Simulation summary

Q: What does HSE03 give for SnGeO2 in P4/nmm?
A: The calculated min. direct gap is 2.476 eV.

Q: What does WC give for YPb2TaO6 in P4/mmm?
A: The average volume per atom is 14 Å^3/atom.

Q: What does PBE+D3(BJ) give for ZrSnS4 in P2/m?
A: The average volume per atom is 22 Å^3/atom.

Task: estimate the GGA-PBE result for Cr2WMoN4 in P3m1 (biaxially strained by -3% in the (0001) plane, cell otherwise fixed).
Answer: electronic DOS in a window of about ±0.2 eV centered on the Fermi energy 0.509 states/eV per atom, E_strain 45.27 meV per atom and ⟨σ∥⟩ (tension positive) -27.86 GPa